DFT results

reaction Ir(C2H4)2(acac)(g) + 3/2 N2H4(g) → Ir(s) + 2 C2H4(g) + 3 HCN(g) + 2 CO(g) + 5 H2(g), acac: acetylacetonate; ωB97M(2) with measured sublimation enthalpies (remark: the same calculation in ωB97M-V missed its lab check); reaction enthalpy at 298 K 4.70 eV